Calculated properties

Formula; Symmetry; Method; Result
Al3InAs4; P-43m; DFT (r2SCAN); lowest zone-center optical phonon frequency (negative if imaginary) 75.97 cm-1
orthorhombic NaLaTi₂Se₆; Amm2; DFT-PBE; calculated bandgap 0.0 eV